Hg4SrAs2 (R-3m, #166), -2.4% uniaxial strain along [11-20]
functional: PBEsol
remark: doubtful
total energy per atom referenced to zero strain: 1.203 meV/atom

Pd5AgSe (P4/mmm, #123)
functional: HISS
computed bandgap: 0.00 eV

AgCu3Au3In (P-6m2), at 9 GPa
functional: optPBE-vdW
density of states within about 0.2 eV of the Fermi energy: 0.224 states/eV per atom

MnPd4Ni (P-1, #2)
functional: r²SCAN
total magnetic moment per atom: 0.22 μB/atom

TaV2Mo2Si10 (I4/mmm, #139)
functional: PBEsol
density of states within about 0.4 eV of the Fermi energy: 0.290 states/eV per atom

Ba4SiGe3 (Cm), +1.6% uniaxial strain along [010]
functional: MACE-MPA-0 (machine-learned potential)
total energy per atom referenced to zero strain: 1.114 meV/atom
uniaxial tensile stress (negative in compression): 0.660 GPa

Pt3Co3Al2 (Pmmm, #47)
functional: HSE06
remark: doubtful: it includes the strain energy of another functional's geometry
formation enthalpy: -0.72 eV per atom

ordered Cd0.2Hg0.8Se (I-4, #82)
functional: PBEsol
mean atomic volume: 28.9 Å³/atom

Mo2As3 (C2/m, #12)
functional: r²SCAN+rVV10
computed bandgap: 0.00 eV

AuSnBi (P-43m, #215)
functional: PBEsol
lowest q = 0 optical phonon frequency ν_opt (minus sign if imaginary): 44.09 cm⁻¹

TaW2Al5 (P4/mmm, #123)
functional: PET-MAD-S 1.6 (machine-learned potential)
mean atomic volume: 15.5 Å³/atom

Y4OTe5 (C2/m, #12)
functional: HSE06
computed min. direct gap: 0.340 eV